InGaWO6 (P-31c) by hybrid DFT (HSE06) (remark: doubtful: it includes the strain energy of another functional's geometry) => E_form -1.9 eV/atom